We ran optB86b-vdW on r2SCAN geometries on Hf in solid solution in W (space group Im-3m, #229) (remark: the same calculation in r2SCAN missed its lab check on differences between solutes) and found that its equilibrium activation energy of diffusion by vacancies, from its most stable site is 4.97 eV. We ran rev-vdW-DF2 on the reaction SiCl3F* → SiCl2F* + Cl* on Si/Ti-terminated C54-TiSi2(131) (axes a < b < c) (remark: not checked against measurements) and found that its reaction energy (each species adsorbed separately) is -2.46 eV. We ran r2SCAN+rVV10 on r2SCAN geometries on cleavage on the (111) plane of PbS (space group Fm-3m) (cut between atomic planes 1.73 Å apart, with Pb outermost on one side and S on the other) (remark: not checked against measurements) and found that its peak traction (in rigid separation, estimated at r2SCAN's peak opening) is 16.7 GPa. When the deprotonation of aqueous [Ga(C3H4N2)2(H2O)4]³⁺ to give [Ga(C3H4N2)2(OH)(H2O)3]²⁺ and H⁺ (ligand, in any protonation state: imidazole) is calculated with r2SCAN-D4/SMD//B3LYP-D4 with 12 explicit outer waters (remark: the same calculation in ωB97M-V/SMD missed its lab check; the method's mean absolute error on like measurements is 2.6 log units), the pKa at 25 °C is 1.3. We ran RPBE//rev-vdW-DF2 on the reaction Al(C2H5)3* → Al(C2H5)2* + C2H5* on Al/Ni-terminated NiAl(110) precovered with 3.0 (EtCp) per nm² (1.64 nm² of surface per periodic cell) (remark: it may split as it lands; the reactant is unbound in this method, so this means little) and found that its activation barrier from the adsorbed reactant is 1.36 eV. We ran LAK on r2SCAN geometries on an O atom (bonded to 2 In and 1 Ga; 3.98 Å from the defect) at an O vacancy holding one H (charge +1; as H on metal; the missing O was bonded to 2 In and 2 Ga; nearest metals Ga at 1.9 Å, In at 2.1 Å, In at 2.3 Å, Ga at 2.5 Å and Ga at 3.7 Å) in a-InGaO (In:Ga = 1:2) (remark: such values missed their lab check; a learned potential made the glass; the structure isn't a minimum in HSE06) and found that its quadrupole coupling C_Q of ¹⁷O is 5.13 MHz. When the reactant complex of the gas-phase oxygen transfer Pt(CH3)2(CO) + N2O → PtO(CH3)2(CO) + N2 (singlet) is calculated with PW6B95-D3(BJ)//ωB97X-D3(BJ) (remark: not checked against measurements), the enthalpy at 298 K relative to the separated reactants is -23.4 kJ/mol. We ran PBEsol + non-self-consistent spin-orbit coupling on rescaled r2SCAN geometries on a freestanding 1.13 nm thick membrane with (112) surface orientation, made of AsNb (space group I41md, #109) (10 atomic layers thick, different top and bottom surfaces, ordered adsorption of H (3.2 atoms/nm²) on the Nb-terminated top only, conduction along [11-1] at 300 K) (remark: not checked against measurements; functionals differ widely on its moments) and found that its ballistic conductance per width is 2.73 G₀/nm, its ballistic conductance per cross-sectional area is 0.188 ×10¹⁵ S/m², its ratio to the bulk's ballistic conductance per area is 6.57 and its ratio to the bulk's conductivity (at the same constant relaxation time) is 3.70. We ran HISS + one-dimensional multiphonon theory with HSE06 coupling on a selenium substitutional on oxygen (SeO) in monoclinic O2Zr (O sublattice position coordinated by 3 Zr atoms, mean separation 2.09 Å, total spin magnetization 1 μB (charge state +3), 0 μB (charge state +2)) (remark: it has rearranged away from the named sites; one charge is never the lowest (negative U); the host also self-traps holes; the repulsion is overstated; depends on where the coupling is taken; such values missed their lab check badly, and real capture can be far faster) and found that its direct multiphonon capture cross-section at 300 K (hole capture at charge +2) is 2.7e-21 cm². When the gas-phase dissociation LaCp2(SH)⁻ → LaCp2⁻ + SH is calculated with ωB97M-V//ωB97X-D3(BJ) (remark: not checked against measurements; a ground state's spin is unsure; spin-contaminated), the dissociation energy at 0 K is 4.26 eV. We ran rev-vdW-DF2 on SiH3SiHSiH3 adsorbed on the ScSi (010) face terminated by scandium and silicon (c axis shortest, b axis longest) and found that its net Bader charge on the adsorbate is -0.93 e, its work function change on adsorption (one adsorbate per 1.16 nm²) is 0.60 eV and its highest harmonic wavenumber of the adsorbate is 2135 cm-1. We ran GGA-PBEsol on the band of the antisymmetric Si-N stretch of NH bonded to two Si (one mode per cell) at the reacting site after the step N-H* + HfBr4 → N-HfBr3* + HBr on (0001)-oriented β-Si3N4 with 6.0 NH2 and 6.0 NH surface species per nm² (cell covering 1.5 square nanometres) (remark: such values missed their lab check in r2SCAN+rVV10; the product may have lower forms) and found that its harmonic wavenumber is 951 cm-1. We ran r²SCAN on a single interstitial Co atom in a-Ga2O3 (total cell charge +2, mean over cells of the lowest-energy site) (remark: a learned potential made the glass) and found that its Bader charge of Co is 1.22 e and its net spin moment is 2 μB. When calcium diffusion via vacancies in NbSi2 (space group P6222, #180) (substitutional on the Si site, paired with V_Si) is calculated with RPBE on r2SCAN geometries (remark: not checked against measurements; activation energies built on it missed their lab check), the migration barrier (along [001]) is 1.80 eV, the upper bound on the migration barrier (in all three dimensions) is 2.12 eV and the top of the highest hop in which the guest moves (above the lowest guest-vacancy pair) is 1.70 eV. We ran RPBE on rescaled rev-vdW-DF2 geometries on an interstitial F atom beneath the Al3Ti(110) surface with Al termination (most stable subsurface site at depths of 2.15 to 5 Å, 1.4 F per nm²) (remark: the same calculation in rev-vdW-DF2 missed its lab check on pure metals) and found that its absorption energy (F taken from gaseous HF minus ½ H2, negative if exothermic) is 1.18 eV and its energy relative to F on the surface is 2.43 eV. We ran HSE on a C atom (bonded to 1 O at 1.40 Å and 3 C at 1.63 to 1.67 Å; bonded to the added O; 0.9 Å into the 4H-SiC from the interface at the Si face (0001) of 4H-SiC) at a regular C-C bond with added O (charge 0; 0.5 Å into the 4H-SiC from the interface at the Si face (0001) of 4H-SiC) in a stack of model 4 of SiO2 on polar 4H-SiC surfaces (remark: one small model of the interface; a bond of the stack has broken; the named bond stays whole, and another breaks) and found that its intrinsic-atomic-orbital (IAO) charge of C (ground state) is 0.29 e. We ran PBEsol ΔSCF on r2SCAN geometries on a sulfur substitutional on oxygen next to a lithium interstitial (S_O–Li_i) in monoclinic HfO2 (charge +1, on the O site with 3 Hf at 2.04 to 2.14 Å, atom: Li with 4 O at 1.82 to 2.14 Å, 3 Hf at 2.49 to 2.83 Å and 1 S at 2.68 Å, part of the defect) (remark: such values missed their lab check, which had only other elements) and found that its core-level Li 1s binding-energy shift (relative to Li on Hf's site at charge -3) is 1.10 eV. When the gas-phase dissociative electron attachment e⁻ + MoO2(NEtMe) → MoO2⁻ + NEtMe is calculated with CCSD(T)//ωB97X-D3(BJ) (remark: not checked against measurements; some of this molecule's thresholds have a large triples correction), the thermochemical threshold energy at 0 K is 1.99 eV. When a single Pb atom inserted into an amorphous SiN:H network with 20 at.% H (total cell charge +2, mean over cells of the lowest-energy site) is calculated with r²SCAN (remark: this method missed its lab check; the glass is a bond-switching model; the guest binds to a flaw of the glass in some cells), the distance from Pb to its nearest atom is 2.42 Å. When the reaction Ir(CH2CHCHCH2)(Cp)* → Ir(CH2CHCHCH2)* + (Cp)* on Ir(111) precovered with 5.6 NH per nm² (1.61 nm² of surface per periodic cell) is calculated with rev-vdW-DF2 (remark: this method missed its lab check on clean surfaces' barriers; the layer rearranges into a lower form than its reference; the layer has a lower arrangement that the search missed; counts from the reactant's rearranged layer; the top may be too high, as its layer is in a higher form than the reactant's; the search may have missed a lower arrangement of the layer; DFT didn't follow the whole path), the activation barrier from the adsorbed reactant is 2.32 eV. We ran HSE06+D3(BJ) on H interstitial near the interface between h-BN and monolayer WSe2 (depth 0.5 Å in 1L-WSe2 (from interface 2), 1 N neighbours at q = +1, 1 B neighbours at q = -1) (remark: one site in one model; a metastable level; includes a wider rearrangement of the stack; not converged with the cell's size; this method missed its lab check) and found that its transition level above valence band of monolayer WSe2 (+1/0) is 1.58 eV, its transition level below conduction band of monolayer WSe2 (+1/0) is 0.16 eV, its transition level above valence band of h-BN (+1/0) is 3.09 eV, its transition level below conduction band of h-BN (+1/0) is 2.44 eV, its transition level above valence band of monolayer WSe2 (0/-1) is 0.97 eV and its transition level below conduction band of monolayer WSe2 (0/-1) is 0.78 eV. We ran r²SCAN on the 11 O atoms (those within 4 Å of the defect) at an O vacancy (charge +2; the missing O was bonded to 2 In and 1 Zn; nearest metals In at 2.4 Å, Zn at 2.5 Å, In at 2.6 Å, In at 3.3 Å and In at 3.6 Å) in amorphous In-Ga-Zn oxide (In:Ga:Zn = 10:1:1) (remark: not checked against measurements; a learned potential made the glass; the structure isn't a minimum in HSE06; includes a lasting rearrangement of the glass; without the cell's charged background, about 0.2 eV higher per unit of positive charge) and found that its mean initial-state O 1s binding-energy shift (relative to the same atoms without the defect) is 0.07 eV. We ran r2SCAN on HSE06 geometries on Hf on Si's site next to Hf on Si's site in alpha-quartz SiO2 (space group P3221) (charge -1, spin 1/2, about C1 symmetry, nucleus: O with 1 Si at 1.58 Å and 1 Hf at 1.95 Å, 3.7 Å from the atom with the most spin) (remark: in a test radical the isotropic part was over 25% off the all-electron value) and found that its isotropic ¹⁷O hyperfine coupling a is -33.9 MHz and its axial ¹⁷O hyperfine coupling b (A∥ = a + 2b) is -3.21 MHz. When a free-standing (001) slab of polar orthorhombic (Pca21) Hf0.5Zr0.5O2 with 6 cation layers (polar axis [001], Hf planes alternating with Zr planes, 1×2 cell, 1 × (O²⁻ adsorbed on the + face, O²⁻ removed from the − face) per 53 Å² cell) is calculated with r2SCAN+rVV10 (remark: not checked against measurements; it may have no barrier to the lower form; only metastable), the polar displacement of the cations relative to the anions in the film's middle (in-plane magnitude) is 0.016 Å.